| Formula | Space group | System | Theory | Remark | Result |
|---|---|---|---|---|---|
| gaseous Ru(PhEt)(dmbd) | - | name: (2,3-dimethylbutadiene)(ethylbenzene)ruthenium | B2GP-PLYP-D3(BJ)//ωB97X-D3(BJ) | not checked against measurements | vertical ionization energy 6.94 eV; adiabatic ionization energy (AIE) 6.37 eV |
| the reaction RuO4* → RuO3* + O* on Ru(0001) precovered with 7.9 NH per nm² | - | 1.02 nm² cell | r²SCAN+rVV10//rev-vdW-DF2 | the same calculation in rev-vdW-DF2 missed its lab check on clean surfaces' barriers; the layer rearranges into a higher form than its reference, and a lower one may exist | transition-state energy referenced to the vapor-phase reactant -4.24 eV |
| bare (101) surface of anatase TiO2 | - | Cl atom (in Cl3MoO; bonded to Mo; Cl-Mo 2.25 Å) of reacted MoOCl4 (split into Cl3MoO (on O and Ti) and Cl (on Ti)), θ = 0.86 nm⁻² | PBEsol ΔSCF on r²SCAN+rVV10 geometries | not checked against measurements; other products may be lower | ΔBE(Cl 2p3/2) vs. Cl bonded to Mo in MoOCl4(g) -1.43 eV |
| gaseous TiI⁻ | - | triplet, anion of: titanium monoiodide | ωB97X-D3(BJ) | - | Ti Hirshfeld charge -0.54 e; I Hirshfeld charge -0.46 e; Hirshfeld spin on Ti 1.97; Hirshfeld spin on I 0.03 |
| HfO2, orthorhombic, space group Pbcn (No. 60) | - | coherent with the (011) plane of the polar phase at +1% biaxial strain, in its own most stable orientation | r²SCAN+rVV10 | - | average volume per cation 35.66 Å3; σ_in-plane, mean (+ tensile, − compressive) -5.3 GPa |
| GaN | P63mc | ordered alloy with In on 1 of 2 Ga sites, wurtzite structure, neutral GaInN2 cell of symmetry P3m1, In fills whole (0001) planes, in shear on (10-10) along [-12-10], other stresses relaxed | r²SCAN | - | ΔV/V_0 at shear strain γ = 21% -1.4 %; ΔV/V_0 at shear strain γ = 24.5% -2.1 %; ΔV/V_0 at shear strain γ = 28% -3.0 %; ΔV/V_0 at shear strain γ = 31.5% -4.1 % |
| H_i defect in amorphous In-Zn oxide, cation ratio In:Zn = 5:1 | - | 4-site average, local environment 1 In + 1 Zn | HSE | a learned potential made the glass; probably too shallow; leaves out levels buried in the valence band | Kohn-Sham eigenvalue of the occupied H state minus E_CBM (q = -1) -1.37 eV |
| reaction Mo(OH)* + H* → Mo* + H2O* on Mo(111) | - | - | r²SCAN+rVV10//rev-vdW-DF2 | this method puts whole depositions too far uphill | energy change of the surface reaction, each species adsorbed on its own 1.56 eV |
| w-AlN | - | Zn in an interstitial position (Zn_i), minimum-energy geometry along the jump path | GGA-PBEsol | a rival form or path lies close; not checked against measurements | Ω_rel for q = +2 with E_F at the valence-band maximum 12.2 Å3; Ω_rel for q = +2 with E_F at the conduction-band minimum 25.4 Å3 |
| ZnInGaO4 | R3m | Sn on Ga's site, ordered model, charge +1, no free-carrier scattering, 1e20 defects/cm³, 300 K, relaxation-time approximation | PBEsol (partly with r²SCAN force constants) + T-matrix and Boltzmann transport | the same calculation in r2SCAN missed its lab check on dopants that give free carriers; the defect's scattering is probably a little low; the real, disordered material conducts heat much less well | frequency up to which the spectral thermal conductivity integrates to 50% of κ_lat 1.6 THz; phonon mean free path at 50% cumulative thermal conductivity 210 nm |
| gaseous RuBr3⁺ | - | triplet, cation of: ruthenium tribromide | ωB97X-D3(BJ) | a ground state's spin is unsure | ω_1 (harmonic, 6 modes in ascending order) 31 cm-1; ω_2 (harmonic, 6 modes in ascending order) 75 cm-1; ω_3 (harmonic, 6 modes in ascending order) 76 cm-1; ω_4 (harmonic, 6 modes in ascending order) 300 cm-1; ω_5 (harmonic, 6 modes in ascending order) 371 cm-1; ω_6 (harmonic, 6 modes in ascending order) 371 cm-1 |
| O-deficient perovskite CaTiO3 with 1 O-site vacancy and 2 O-site N per 8 f.u. | - | lowest-energy config. found, stress = 0, SG P1, pseudocubic a ≤ b ≤ c, single domain, 0 K, const. strain | r²SCAN+rVV10 with PBEsol's Born charges and ε∞ | this method missed its lab check; seems to include a switch that may be irreversible; the cell is polar, so this may be a frozen ferroelectric's response; r2SCAN+rVV10 overestimates undoped CaTiO3's permittivity | ε_r along c between E = −1 and +1 MV/cm 135; electric polarisation induced by a 1 MV/cm field in the less polarisable sense of the c axis 8.51 μC/cm²; energy-storage density W at E = 1 MV/cm (E ∥ c, stiffer polarity) 3.60 J/cm³; field-induced polarization at 1 MV/cm along c (softer field polarity) 15.19 μC/cm²; capacitive energy density at a c-axis field of 1 MV/cm (dielectrically softer polarity) 5.04 J/cm³ |
| Ni3Si | Pm-3m | off-center O on the Ni site | GGA-PBEsol | not checked against measurements | defect formation energy relative to the lowest-energy O site at the Ni-rich limit where a native defect becomes spontaneous 0.44 eV; defect formation energy relative to the lowest-energy O site at the Si-rich limit where a native defect becomes spontaneous 0.00 eV; formation energy relative to the most stable O site, at the midpoint of the chemical potential range 0.10 eV |
| Gd-doped, O-deficient tetragonal Hf0.5Zr0.5O2 (P42/nmc) with Gd on 12.5% of cation sites and compensating vacancies on 3.12% of O sites | - | +2% biaxial strain relative to the polar phase's (111) plane, lowest-energy orientation for this phase, one Hf14Zr14Gd4O62 SQS cell | GGA-PBEsol | not checked against measurements; the tetragonal cell is distorted, and is tetragonal only on average | average ion-clamped dielectric constant ε_∞ 5.19 |
| cassiterite (O2Sn) | - | C-on-Sn substitution (C_Sn) | HSE | - | zero-phonon line for electron capture in charge state +1 1.70 eV; Franck–Condon shift for electron capture at charge +1 1.19 eV; mean phonon energy ħω for electron capture at q = +1 62 meV; lower bound to the Huang-Rhys S factor for electron capture at a centre in charge state +1 19.2; classical barrier height E_b for radiationless electron capture at defect charge +1 0.05 eV |
| Ir(111), with a quarter layer of O in fcc hollows (2×2) | - | N atom (bonded to H and 2 C, and to Ir of the surface) of intact adsorbed pyrrole, coverage 0.98 per nm² | PBEsol ΔSCF on r²SCAN+rVV10 geometries | not checked against measurements; a bond of the surface opens | core-level N 1s binding-energy shift (relative to N bonded to H and 2 C in gaseous pyrrole, after adding the adsorbate-free surface's work function) -0.89 eV |
| NTa2 | P-3m1 | r2SCAN-optimized geometry | GGA-PBEsol | - | mean Fermi velocity v_F 7.61 ×10⁵ m/s |
| complex of one oxygen vacancy and 2 fluorine atoms near the a-HfO2/a-InGa3Zn2O8 interface | - | 2.0 Å into the a-HfO2 from interface 1 | HSE | one site in one model; includes a wider rearrangement of the stack; a lower structure may be missing; not checked against measurements | E_B (bound if positive) relative to 2 separate interstitial F atoms at 4.0 Å in a-HfO2, for E_F = E_VBM(a-InGa3Zn2O8) -2.34 eV; binding energy, positive = bound, referenced to 2 separate F interstitial atoms 4.0 Å into the amorphous HfO2, at E_F = E_mid(a-InGa3Zn2O8) 0.52 eV; binding energy (positive if bound) relative to 2 separate atoms of interstitial F 4.0 Å into the amorphous HfO2, Fermi level at the CBM of amorphous InGa3Zn2O8 0.25 eV |
| amorphous MoO3, OH coverage 4.1 nm⁻² (native MoOx model) | - | reaction O-H* + HfCpCl3 → O-Hf(C5H5)Cl2* + HCl (HfCpCl3 = trichloro(cyclopentadienyl)hafnium), 1.46 nm² periodic slab model | optB88-vdW//r²SCAN+rVV10 | not checked against measurements; one patch of a glass that a learned potential made | ΔE_r for forming the adsorbed products from the non-interacting reactants -0.70 eV; reaction energy to the fully separated products, referenced to the separated reactants -0.09 eV; gaseous product desorption energy 0.60 eV |
| complexation equilibrium VO2(H2O)4⁺ + C2H5NO2 = VO(C2H5NO2)(OH)2(H2O)2⁺ + H2O in aqueous medium | - | ligand, in any protonation state: glycinate | ωB97M-V/SMD//B3LYP-D4 with 12 explicit outer waters | not checked against measurements, and ωB97M-V/SMD's mean absolute error on binding constants is 1.8 log units | logarithm of the equilibrium constant (log_10 K) at 25 °C 0.8; standard Gibbs free energy of reaction at 25 °C -4.8 kJ/mol |
| H_i defect in amorphous In-Ga oxide, cation ratio In:Ga = 1:5 | - | structure 4, 180 atoms per cell, E_F = E_C, μ = ½E(H2) | HSE | a learned potential made the glass; not checked against measurements | formation energy of the most favorable site in the +1 charge state -0.55 eV; ΔE_f(q = -1) at the lowest-energy site, with q = -1 limited to the hydride -0.02 eV |
| isolated Te⁰–Ba⁰ atom pair | - | energies in the center-of-mass system, classical scattering by the repulsive branch of the lowest state identified | scalar-relativistic CCSD(T) | not checked against measurements | cross section for momentum transfer at an energy of 100 eV 6.60 Å²; cross section for momentum transfer at an energy of 300 eV 4.03 Å² |
| formation of the neutral complex [Ni(CO3)(H2O)4] from [Ni(H2O)6]²⁺ and CO3²⁻ with release of 2 H2O in aqueous solution | - | ligand, in any protonation state: carbonate | LC-ωPBE-D3(BJ)/SMD//B3LYP-D4 with no outer waters | the same calculation in ωB97M-V/SMD missed its lab check; the method's mean absolute error on like measurements is 8.8 log units | log₁₀ K_bind (25 °C) 17.8 |
| isolated Ca⁰–Zn⁰ atom pair | - | lowest state found, head-on (180° c.m. scattering), c.m. energies | scalar-relativistic r²SCAN | not checked against measurements | minimum approach distance at an energy of 1000 eV 0.517 Å; minimum approach distance at an energy of 3000 eV 0.3481 Å |